Cs2KTlF4 [Cm, no. 8] by HSE06 (remark: doubtful: it includes the strain energy of another functional's geometry) → ΔE_mix vs. R3m Cs3TlF4 and R3m K3TlF4 23.14 meV/atom